{"formula": "InSnS3(11-26)", "sg": "R-3", "xc": "r2SCAN+rVV10", "E_surf [J/m2]": 0.30}
{"formula": "wurtzite-derived zinc silicon nitride(110)", "xc": "DFT-r2SCAN", "ionization energy [eV]": 5.04}
{"formula": "Ba2ErSbO6", "sg": "Fm-3m", "xc": "DFT-HSE06", "remark": "4f levels left out", "theoretical E_g (direct) [eV]": 5.67}
{"formula": "AgCuNiSnO4", "sg": "P2/m", "xc": "DFT-r2SCAN", "B_0 [GPa]": 142}